At the DFT-r2SCAN level, GaZnBa₄N₄ (space group C2/m) shows a Vzz(Ga) of -23.48 10²¹ V/m², an asymmetry parameter of the electric field gradient at the gallium site of 0.10, a NQR frequency ν_NQR of gallium-69 of 48.62 MHz and a ⁶⁹Ga quadrupole coupling constant of 97.07 MHz.
At the DFT-r2SCAN level, Ga₄Zn₃CuBa₁₆N₁₆ (space group Imm2) shows a Vzz(Ga) of -21.66 10²¹ V/m², an asymmetry parameter of the electric field gradient at the gallium site of 0.50, a NQR frequency ν_NQR of gallium-69 of 46.62 MHz and a ⁶⁹Ga quadrupole coupling constant of 89.56 MHz.
According to DFT-r2SCAN, Ga₂ZnCuBa₈N₈ (space group C2/m) has a Vzz(Ga) of -25.36 10²¹ V/m², an asymmetry parameter of the electric field gradient at the gallium site of 0.05, a NQR frequency ν_NQR of gallium-69 of 52.45 MHz and a ⁶⁹Ga quadrupole coupling constant of 104.86 MHz.